Calculated properties

We ran hybrid DFT (HSE06) on the (010) surface of CuHgSCl (space group Pmma) (ending in CuCl over HgS, from the bulk band edges) and found that its electron affinity is 4.5 eV.
We ran DFT (r2SCAN) on a (010)-oriented Sn₂CaBa₃ surface (space group Ibam) (Ba-terminated, with Sn beneath, from the bulk band edges) and found that its electron affinity is 1.7 eV.
We ran DFT (r2SCAN) on a (001)-oriented Li₂Na₂B₂O₅ surface (space group Cmcm) (terminated by a half-occupied layer of NaO, with B beneath, from the bulk band edges) and found that its electron affinity is -0.3 eV.
We ran DFT (r2SCAN) on the (001) surface of NaAgF4 (space group I4/mcm) (ending in half a plane of Na over 2 F, from the bulk band edges) and found that its electron affinity is 4.8 eV.
We ran hybrid DFT (HSE06) on the (100) surface of Mg4TeSe2S (space group P-4m2) (ending in Mg2Se2 over Mg2TeS, from the bulk band edges) and found that its electron affinity is 3.1 eV.
We ran DFT (r2SCAN) on the (001) surface of BaLaCuS3 (space group Pnma) (ending in Cu over S, from the bulk band edges) and found that its electron affinity is 3.4 eV.
We ran hybrid DFT (HSE06) on a (110)-oriented SnBeAg₂S₄ surface (space group I4̄2m) (terminated by a half-occupied layer of Ag, with S beneath, from the bulk band edges) and found that its electron affinity is 4.9 eV.
We ran hybrid DFT (HSE06) on a (101̄)-oriented FeCaO₂Cl surface (space group C2/m) (Cl-terminated, with FeO₂ beneath, from the bulk band edges) and found that its electron affinity is 3.3 eV.